Q: What does DFT-r2SCAN give for monoclinic Sc$_{5}$HfP$_{6}$ in C2/m?
A: The mean Bader charge (Sc) is 1.69 e, the mean Bader charge (Hf) is 1.93 e and the mean Bader charge (P) is -1.73 e.

Q: What does DFT-r2SCAN give for orthorhombic Y$_{2}$FeNi in Amm2?
A: The mean Bader charge (Y) is 1.44 e, the mean Bader charge (Fe) is -1.25 e and the mean Bader charge (Ni) is -1.64 e.

Q: What does r2SCAN+rVV10 shifted to the HSE06 gap give for orthorhombic Ba$_{3}$Sb$_{4}$ in Fdd2?
A: The refractive index at long wavelengths is 3.35, the electronic permittivity is 11.2, the refractive index at 589 nm is 3.11, the birefringence at long wavelengths is 0.480, the birefringence at 589 nm is 0.379 and the onset of direct absorption at 1 per μm is 1.11 eV.

Q: What does DFT-r2SCAN give for double perovskite Ca$_{2}$LuNbO$_{6}$?
A: The quadrupole coupling size (Lu) is 462 MHz, the highest NQR line (Lu) is 94.6 MHz, the field gradient Vzz (Nb) is 2.20 ×10²¹ V/m², the field gradient's asymmetry (Nb) is 1, the quadrupole coupling size (Nb) is 17.0 MHz and the highest NQR line (Nb) is 2.59 MHz.

Task: estimate the r2SCAN+rVV10 result for orthorhombic CsErCdTe$_{3}$ in Cmcm (remark: 4f levels left out).
Answer: gap slope with pressure -93.5 meV/GPa, calculated gap slope with log volume 1.99 eV, calculated least direct gap slope with log volume 0.93 eV and hydrostatic bulk modulus 21.2 GPa

Task: estimate the DFT-r2SCAN result for tetragonal Ni$_{9}$IrZn$_{2}$ in P4/mmm.
Answer: absorption of a small sphere in water (400 to 700 nm) 14 μm²/μm³ and absorption of a small sphere in water (700 to 1350 nm) 3.0 μm²/μm³

Task: estimate the DFT-r2SCAN result for YAuZn2Al in Imm2.
Answer: electrons per atom (filled shells, Y 4d) 2.3, band centre from the Fermi level (filled shells, Y 4d) -2.25 eV, electrons per atom (filled shells, Au 5d) 9.6, band centre from the Fermi level (filled shells, Au 5d) -5.32 eV, electrons per atom (filled shells, Zn 3d) 9.9 and band centre from the Fermi level (filled shells, Zn 3d) -7.51 eV

Task: estimate the r2SCAN + spin-orbit coupling result for cubic Rb$_{2}$KAsF$_{6}$ in Fm$\bar{3}$m.
Answer: valence spin splitting 0.00 meV, valence spin splitting coefficient α 0.00 eV Å, conduction spin splitting 0.00 meV and conduction spin splitting coefficient α 0.00 eV Å

Task: estimate the DFT-r2SCAN result for Fr2KZnF6 in Fm-3m.
Answer: wavelength (dip in reflectance) 420 nm and reflectance (dip in reflectance) 0.0 %

Task: estimate the DFT-r2SCAN result for tetragonal Ba$_{3}$In$_{2}$O$_{5}$Se in P4/mmm.
Answer: bulk over shear modulus 2.13, longitudinal sound speed 4.54 km/s, transverse sound speed 2.44 km/s, mean sound speed 2.73 km/s, Debye temperature 304 K and minimum lattice thermal conductivity 0.74 W/(m K)

Task: estimate the DFT-r2SCAN result for tetragonal Ru$_{2}$AlSn in P4/mmm.
Answer: plasma frequency 5.89 eV, rms Fermi velocity 7.93 ×10⁵ m/s, resistivity times mean free path 12.1 ×10⁻¹⁶ Ω m², lowest plasma frequency 5.86 eV, highest plasma frequency 5.94 eV and resistivity times mean free path along best axis 11.3 ×10⁻¹⁶ Ω m²

Q: What does DFT-r2SCAN give for Ni4GeSi in Pnma?
A: The electrons per atom (filled shells, Ni 3d) is 8.9, the band centre from the Fermi level (filled shells, Ni 3d) is -2.18 eV, the electrons per atom (filled shells, Ge 4s) is 1.5, the band centre from the Fermi level (filled shells, Ge 4s) is -9.70 eV, the electrons per atom (filled shells, Ge 4p) is 3.1 and the band centre from the Fermi level (filled shells, Ge 4p) is -4.38 eV.

Q: What does r2SCAN shifted to the HSE06 gap give for monoclinic LiPbYS$_{3}$ in C2/m?
A: The refractive index at long wavelengths is 2.66, the electronic permittivity is 7.05, the refractive index at 589 nm is 2.88, the birefringence at long wavelengths is 0.151, the birefringence at 589 nm is 0.215 and the onset of direct absorption at 1 per μm is 2.79 eV.

Task: estimate the r2SCAN+U shifted to the HSE06 gap result for trigonal LiMgMoCl$_{6}$ in P$\bar{3}$1c.
Answer: refractive index at 589 nm (across c) 1.95 and refractive index at 589 nm (along c) 1.92

Q: What does DFT-r2SCAN give for hexagonal Mg$_{6}$AgIn in P$\bar{6}$m2?
A: The electrons per atom (filled shells, Ag 4d) is 9.9, the band centre from the Fermi level (filled shells, Ag 4d) is -5.22 eV, the electrons per atom (filled shells, In 5s) is 1.7, the band centre from the Fermi level (filled shells, In 5s) is -5.94 eV, the electrons per atom (filled shells, In 5p) is 3.8 and the band centre from the Fermi level (filled shells, In 5p) is -2.82 eV.

Task: estimate the DFT-r2SCAN result for tetragonal Zr$_{2}$MnIr$_{2}$CuAl$_{2}$ in P$\bar{4}$m2.
Answer: sizes of spin moments (with spin-orbit coupling, Mn) 3.73 μB